Ba2MgSb2 (Cmc21)
functional: DFT-PBEsol
atomic volume: 37.1 A^3/atom